compound, system, method, Te–C interatomic distance (central atom to ligand) [Å], distance between Te and N [Å], C-Te-N bond angle [degrees]
gaseous TeMe(NHtBu), name: (tert-butylamido)(methyl)tellurium, ωB97X-D3(BJ), 2.117, 2.014, 94